According to RPBE, iridium at the Σ9 (221)[1-10] symmetric tilt grain boundary in bcc molybdenum (one impurity atom per 0.89 nm²) (remark: the same calculation in r2SCAN missed its lab check) has a minimum segregation energy over all sites, relative to a substitutional site in bulk Mo (negative if bound) of -1.57 eV.